isolated cobalt adatom on the (111) surface of gold subjected to 1.5% tensile biaxial strain by DFT (PBEsol) (remark: not checked against measurements) => ΔE_hop, easy direction 0.113 eV, E_a for exchange with a surface atom 0.707 eV
a single C adatom on Rh(110) by DFT (PBEsol) (remark: the same calculation in r2SCAN+rVV10 missed its lab check on barriers) => ΔE_hop, easy direction 0.840 eV, activation energy for adatom hopping in the second easiest direction 0.985 eV
isolated Ta adatom on Cu(111) under 1.5% biaxial compressive strain by DFT (PBEsol) (remark: not checked against measurements) => ΔE_hop, easy direction 0.050 eV
single Ti adatom on the Al(100) surface by DFT (PBEsol) (remark: the same calculation in r2SCAN+rVV10 missed its lab check on barriers; functionals disagree on its spin) => ΔE_hop, easy direction 0.794 eV, E_a for exchange with a surface atom 0.194 eV